formula; symmetry; system; functional; result
CuPd₅; P4/mmm, tetragonal; in the Pd₅Ag lattice; DFT-r2SCAN; near-Fermi-level density of states (DOS, window half-width ≈ 0.2 eV) 1.765 states/eV per atom
CdZn4Te5; R-3m; -; DFT-r2SCAN; "density 6.888 g/cm3; avg. NN distance r_NN 2.879 Å; length of lattice vector a 4.090 Å; c lattice constant 50.52 Å; average distance from the Cd site to its 6 nearest neighbors 3.012 Å"